InGa5N6 in R3, substitutional Si on the Ga site (Si_{Ga}) (site 3 of 3), substituted fraction x = 1/10
functional: MS2
remark: doubtful: it includes the strain energy of another functional's geometry
substitution energy: -0.39 eV

ordered Zr0.5Ti0.5Si in Pmn21
functional: rev-vdW-DF2
density of states N(E) averaged over approximately E_F ± 0.2 eV: 0.294 states/eV per atom

ScGaAl2P4(110) slab in P4/mmm, 5.2 Å thick layer
functional: DFT (LDA)
density of states N(E) averaged over approximately E_F ± 0.2 eV: 0.305 states/eV per atom

CrBr3 (chromium tribromide) in R-3, free-standing 2D crystal, 2-layer stack
functional: r2SCAN+rVV10
average distance from each atom to its closest neighbor: 2.504 Å
thickness excluding van der Waals radii: 9.016 Å
mean interlayer distance: 6.144 Å

InGa2Se3 in Cm, sheet, 1 layer
functional: DFT (LDA)
remark: doubtful: it includes the strain energy of another functional's geometry
E_f: -0.48 eV atom⁻¹

MgH4ZnO4 in P2/m, sheet, 1 layer
functional: PBE+D3(BJ)
cleavage energy E_cl: 0.58 J m⁻²

Hf2GeSiO8 in I-4
functional: DFT (PBEsol)
CBM effective mass: 1.23 mₑ

ordered Zn0.5Hg0.5Te(11-20) slab in R3m, 4.5 Å thick layer
functional: DFT (PBE)
ionisation energy: 5.27 eV

Mg2Hg(100) slab in Pnma, 12.2 Å thick layer
functional: DFT (LDA)
density of states N(E) averaged over approximately E_F ± 0.2 eV: 0.296 states/eV per atom

chalcostibite copper antimony disulfide(100) slab, 9.0 Å thick layer
functional: PET-MAD-S 1.6 (machine-learned potential)
surface energy per unit area: 0.45 J m⁻²

NaBeSb in P63/mmc, substitutional Al on the Be site (Al_{Be}), doped at 1 in 8, biaxially strained by -1.6% in the (0001) plane
functional: PBEsol+D3
calculated gap between the highest occupied and lowest unoccupied levels: 0.000 eV

La2Sn(10-10) slab in P63/mmc, 4.9 Å thick layer
functional: DFT (PBE)
surface energy per unit area: 0.84 J m⁻²

rutile tungsten dioxide(100) slab in P42/mnm, 10.0 Å thick layer
functional: DFT (PBE)
WF: 5.90 eV
experiment: WO2 (P21/c): work function 4.95 eV

LaRhGe3 in I4mm
functional: MACE-MPA-0 (machine-learned potential)
V/N: 20.3 Å³/atom

Sc3In in Pm-3m, (111) surface, 10.3 Å film
functional: DFT (LDA)
density of states N(E) averaged over approximately E_F ± 0.2 eV: 1.801 states/eV per atom

FeSi-type ruthenium monosilicide(001) slab, 4.7 Å thick layer
functional: DFT (LDA)
average distance from each atom to its closest neighbor: 2.362 Å
height difference between the highest and lowest nuclei in the film: 2.993 Å
min. internuclear distance: 2.359 Å

zinc-blende InAs in F-43m
functional: DFT (PBE)
remark: doubtful
polycrystalline P-wave velocity: 3.846 km/s
speed of sound (shear waves, polycrystal): 2.050 km/s
θ_D from the mean sound velocity: 219.5 K
experiment: longitudinal speed of sound 4.35 km/s, transverse speed of sound 2.35 km/s, Debye temperature 249 K (sphalerite)

CuPt-ordered InGaAs2 in R3m, neutral In vacancy, 28-atom cell, from the pure elements
functional: DFT (r2SCAN)
remark: doubtful: it includes the strain energy of another functional's geometry
ΔE_f: 3.46 eV

CoFe(110) slab in Pm-3m, 15.4 Å thick layer
functional: DFT (PBEsol)
remark: doubtful: the cells may differ in a second way, such as a distortion that only some of them made, so their differences needn't come from the stated change
density of states N(E) averaged over approximately E_F ± 0.2 eV: 2.472 states/eV per atom

LiRuZn2 in Fm-3m, neutral Zn vacancy (V_{Zn}), vs. pure elements, 32 atoms/cell
functional: DFT (PBE)
ΔE_f: 2.10 eV

ordered Ge0.5Si0.5C(11-20) slab in R3m, 9.5 Å thick hydrogen-passivated film
functional: DFT (PBEsol)
electron affinity (EA): 2.72 eV

stishovite (SiO2) in P42/mnm, (110) surface, 5.9 Å film
functional: HSE06@PBE
electron affinity (EA): 3.25 eV
experiment: SiO2 (amorphous): electron affinity 0.9 eV (300 K, approximate)

NbMoSSe3 in P3m1, neutral S vacancy (V_{S}), vs. pure elements, 24 atoms/cell
functional: rev-vdW-DF2
ΔE_f: 3.01 eV

HfZrSn4S8Se4 in P1, neutral S vacancy (V_{S}) (site 8 of 8), 36-atom supercell
functional: hybrid DFT (HSE06)
calculated max. energy gap near E_F: 1.139 eV
calculated gap between the highest occupied and lowest unoccupied levels: 1.139 eV